[PBEsol+SOC] FrCsAgAlCl₆ (F4̄3m, cubic): softest optical mode frequency at q = 0 (negative if unstable) = 48.35 cm^-1
[DFT (PBEsol)] Zn₅S₄Te (I4̄, tetragonal): C13 = 57.98 GPa, C33 = 97.70 GPa, C44 = 44.07 GPa, Hill-averaged Poisson ratio = 0.305, polycrystalline longitudinal sound velocity = 4.941 km s⁻¹, speed of sound (shear waves, polycrystal) = 2.619 km s⁻¹
[DFT (LDA)] Ca₂SnSe₂S₂ (Pbam, orthorhombic): mean atomic volume = 23.2 A^3/atom
[DFT (LDA)] PdIn₂ (Fm3̄m, cubic): DOS within ~0.2 eV of EF = 0.364 states/eV per atom, ⟨vF⟩ = 11.93 10⁵ m/s, GH = 28.83 GPa, E_Hill = 79.00 GPa, C11 = 136.5 GPa, C12 = 83.86 GPa